DFT results

cubic K2HgTe (No. 225) by LMBJ => calculated lowest direct band-gap energy E_dir 2.691 eV
Ca2Rh3Co2B4 (Fmmm) by DFT-PBEsol => enthalpy of formation -0.53 eV per atom
trigonal ScInAlN3 (No. 164) by DFT-PBEsol (remark: doubtful) => lattice thermal conductivity in the c direction at 300 K 6.178 W m-1 K-1
Na2MnSnTe4 (P-4) by DFT-HSE06 (remark: doubtful: it relaxed to a cell whose proportions differ from the given one's by over 8%) => hole eff. mass (directional harmonic avg.) 0.626 m_0, largest atomic spin magnetic moment 4.610 μB